Simulation summary

rhombohedral La2NiCuO6 [R-3, no. 148] by GGA-PBEsol => formation energy -2.2 eV/atom